First-principles data

WC predicts that Sr2ScReO6 (strontium scandium rhenium oxide) in Fm-3m, no. 225 has a density of states within about 0.4 eV of the Fermi level of 0.390 states/eV per atom. PBE+D3(BJ) gives TiMoSe2S2 in P-6m2 (2 + 2 superlattice) a volume of 19 Å³/atom. PBEsol gives Ti2TaVMo2 in Imm2 (1 + 1 superlattice) a volume of 16 Å³/atom. LDA predicts that a 2D form of Ga2SeS (two layers, parallel, S over Se) (remark: doubtful) has an electron affinity of 3.9 eV. r2SCAN predicts that InAl3As2P2 in Amm2 (1 + 1 superlattice) has a volume of 23 Å³/atom. HSE06@PBE predicts that a 2D form of MoTe2 (molybdenum telluride) (two layers, turned 180°, Te over Te) has a theoretical smallest direct gap of 1.638 eV. PBEsol predicts that TaWSi2C4 in P222_1, no. 17 (2 + 2 superlattice) has a density of 8.232 g/cm³, a mean distance to the nearest neighbour of 1.936 Å, a lattice constant a of 4.646 Å, a lattice constant b of 8.770 Å, a lattice constant c of 4.644 Å and a mean distance from W to its 4 nearest neighbours of 2.038 Å. SevenNet-0 (machine-learned potential) gives In2GaAlO6 (indium gallium aluminum oxide) in R3, no. 146 an energy of formation of -2.0 eV/atom. PBEsol predicts that Fe2Ni2Co intermetallic in P4/m, no. 83 (1 + 1 superlattice) has a density of 8.943 g/cm³, a mean distance to the nearest neighbour of 2.455 Å, a lattice constant a of 5.537 Å, a lattice constant c of 3.488 Å, a mean distance from Fe to its 8 nearest neighbours of 2.468 Å and a mean distance from Ni to its 8 nearest neighbours of 2.458 Å. PBEsol predicts that Ge2SnSiO8 in P1, no. 1 (2 + 2 superlattice) has a volume of 16 Å³/atom. PBE gives TiPt2NiSi4 (titanium platinum nickel silicide) in Pm, no. 6 a lattice constant a of 5.511 Å, a lattice constant b of 3.507 Å, a lattice constant c of 6.123 Å, a density of 8.546 g/cm³, a mean distance to the nearest neighbour of 2.428 Å and a β of the conventional cell of 90.82 °. optB88-vdW predicts that a 2D form of Sb2Se3 (two layers, parallel, Se over Sb) has an electron affinity of 5.1 eV. PBE+D3(BJ) predicts that a sheet of Sb2Se2Te has an energy of formation of -0.2 eV/atom. PET-OMat-S (machine-learned potential) predicts that Mn2Pt3Ni3 intermetallic in Pmmm, no. 47 has a volume of 13 Å³/atom. PBE+D3(BJ) predicts that a sheet of ScSbSe2Te (two layers, parallel, Te over a deeper Se) has a binding energy of the two layers of 0.421 J/m². PBE+D3(BJ) gives a 2D form of Bi2Se2Te (two layers, turned 180°, Se over Te) an electron affinity of 4.7 eV. PBE0@PBE gives MgCdHgTe3 (magnesium cadmium mercury telluride) in Imm2, no. 44 a theoretical band gap of 1.9 eV. LDA predicts that a sheet of InS has a theoretical smallest direct gap of 1.773 eV. PBE gives Hf3Ta3Ti2 intermetallic in Pmma, no. 51 (2 + 2 superlattice) a volume of 19 Å³/atom. revPBE gives MgCdSeS in I212121 (1 + 1 superlattice) a volume of 27 Å³/atom. PET-OMAD-S (machine-learned potential) gives NaAsSe2 in Cm, no. 8 an energy of formation of -0.5 eV/atom. SevenNet-0+D3(BJ) (machine-learned potential) gives α-BeCl2 in Ibam a bulk modulus of 10 GPa. rev-vdW-DF2 gives ZrSSe in P3m1, no. 156 a shear modulus (Hill average) of 25.61 GPa, a Young's modulus (Hill average) of 62.55 GPa, an elastic constant C11 of 126.0 GPa, an elastic constant C12 of 26.18 GPa, an elastic constant C13 of 10.24 GPa and an elastic constant C33 of 42.15 GPa. MACE-MPA-0 (machine-learned potential) gives AlGaCO in R3m, no. 160 (4 + 4 superlattice) an energy of formation of -0.9 eV/atom.